{"formula": "AlHfN2F(11-20) surface", "sg": "P-6m2", "case": "11.6 Å thick film", "xc": "revPBE", "remark": "doubtful: it includes the strain energy of another functional's geometry", "surface energy σ [J/m2]": 0.91}